Computed values

r2SCAN meta-GGA predicts that Re (P63/mmc, No. 194) (pure shear stress on the (0001) plane in the [2-1-10] direction) (remark: in r2SCAN the structure is unstable, or nearly so, even before it's strained) has a smallest rhenium–rhenium separation at maximum stress between atoms that were neighbours at zero strain of 2.63 angstrom and a max. Re-Re interatomic distance at max. stress (zero-strain neighbor list) of 2.91 angstrom.